Computed values

H4F5Cl [Cm, monoclinic]
functional: BSE on r2SCAN
BSE depth of the lowest-energy Cl K-edge XAS peak below the CBM: 8.2 eV